First-principles data

When monoclinic CaAs2N4 in #9 is calculated with DFT-PBEsol, the static εr is 11.0.

When cubic BaPt4Cd in #216 (+2% biaxial strain in the (001) plane, other dimensions held) is calculated with r2SCAN-L, the D(E) averaged from about 0.2 eV below to about 0.2 eV above EF is 0.753 states/eV per atom, the strain energy per atom is 11.90 meV atom⁻¹ and the average in-plane stress (σxx + σyy)/2 (tensile > 0) is 4.806 GPa.

When Co6ZnGaPb4 in P6/mmm is calculated with DFT-HSE06 (remark: doubtful: the cell isn't fully relaxed), the E_f is 0.07 eV per atom.

When cubic IrPd7 in #225 is calculated with DFT-r2SCAN, the λep is 0.351 and the electron mean free path at room temperature is 5.049 nm.

We ran DFT-HSE06 on hexagonal CsSrCO3F in #187 (+0.75% biaxial strain in the (11-20) plane) and found that its calculated Eg (direct) is 6.027 eV.

When monoclinic Sn7C in #6 is calculated with DFT-PBEsol, the volume per atom is 29.1 Å3/atom.

When GeSi5 in P3m1 is calculated with DFT-PBEsol, the volume per atom is 20.5 Å3/atom.

We ran DFT-HSE06 on cubic Ca3AuN in #221 (remark: without LO-TO splitting) and found that its highest-frequency Γ mode without LO–TO splitting is 321 cm^-1.

When tetragonal HfZr2Cu in #123 is calculated with DFT-r2SCAN, the length of lattice vector a is 3.171 Å, the c-axis lattice parameter is 7.951 Å, the mass per unit volume is 8.817 g cm⁻³, the average distance from each atom to its closest neighbor is 2.928 Å, the minimum first-shell distance around Cu is 2.856 Å and the distance from Cu to its farthest first-shell neighbor is 3.171 Å.

When tetragonal Sn2ClF5 in #107 (on the lattice of Pb2ClF5) is calculated with GW (G₀W₀@r2SCAN), the calculated band gap is 5.41 eV.

We ran MACE-MPA-0 (machine-learned potential) on tetragonal BaLa2O2 in #139 and found that its volume per atom is 33.6 Å3/atom.

When rhombohedral PtAl4 in #166 is calculated with DFT-PBEsol, the minimum optical phonon frequency ω_min at the Γ point (imaginary modes negative) is 87.00 cm^-1, the phonon-induced electrical resistivity parallel to the basal plane at room temperature is 7.948 μΩ-cm, the c-axis ρe-ph at room temperature is 8.197 μΩ-cm, the λep is 0.466 and the electron mean free path at room temperature is 12.67 nm.

When trigonal Ga2Al2AsSb3 in #156 is calculated with r2SCAN+SOC, the D(E) averaged from about 0.2 eV below to about 0.2 eV above EF is 0.021 states/eV per atom.

We ran PET-MAD-S 1.6+D3(BJ) (machine-learned potential) on cyclohexaselenium (Se) (remark: doubtful: it relaxed to a cell whose proportions differ from the given one's by over 8%) and found that its minimum optical phonon frequency ω_min at the Γ point (imaginary modes negative) is 61.82 cm^-1.

When triclinic Y2Cl2IBr3 in #1 is calculated with rVV10, the volume per atom is 35.0 Å3/atom.

We ran DFT-HSE06 on monoclinic Ag2HgSnSSe3 in #8 and found that its calculated Eg (direct) is 0.456 eV.

We ran PET-OMAD-S+D3(BJ) (machine-learned potential) on rhombohedral Al5PSb4 in #160 and found that its C44 is 25.32 GPa, its VRH Poisson's ratio is 0.292, its Vickers hardness predicted by an empirical model is 4.318 GPa, its longitudinal sound speed in the polycrystalline material is 4.863 km s⁻¹, its S-wave velocity of the polycrystalline material is 2.637 km s⁻¹ and its ΘD (elastic) is 294.3 K.

We ran DFT-PBEsol on SrGe2Bi in P4/mmm (remark: without LO-TO splitting) and found that its highest-frequency Γ mode without LO–TO splitting is 163 cm^-1.

When LaCuIrP2 in I-4m2 is calculated with DFT-PBEsol, the volume per atom is 16.3 Å3/atom.

We ran DFT-HSE06 on orthorhombic MnCoPtNi in #47 (-0.75% biaxial strain in the (001) plane) (remark: without LO-TO splitting) and found that its highest-frequency Γ mode without LO–TO splitting is 256 cm^-1.

We ran PET-OMAD-S (machine-learned potential) on trigonal CaAs2O6 in #162 and found that its C44 is 45.43 GPa, its VRH Poisson's ratio is 0.280, its longitudinal sound speed in the polycrystalline material is 6.726 km s⁻¹, its S-wave velocity of the polycrystalline material is 3.717 km s⁻¹ and its ΘD (elastic) is 542.4 K.

We ran DFT-PBEsol on orthorhombic VMnIrNi in #47 (+1% uniaxial strain along [100]) (remark: doubtful) and found that its volume per atom is 12.0 Å3/atom.

We ran DFT-PBEsol on trigonal NaIrSe2 in #164 (remark: doubtful) and found that its average high-frequency dielectric constant is 12.56, its mean phonon thermal conductivity κph at a temperature of 300 K is 9.126 W/m-K, its lattice thermal conductivity perpendicular to the c axis at room temperature is 12.96 W/m-K, its c-axis lattice thermal conductivity at room temperature is 1.466 W/m-K, its κl,avg (300 K, no isotope scattering) is 9.264 W/m-K and its direction-averaged n(0) is 3.544.

When rhombohedral Mo2O3 in #167 (+1% uniaxial strain along [11-20]) is calculated with HSE12s, the volume per atom is 10.2 Å3/atom.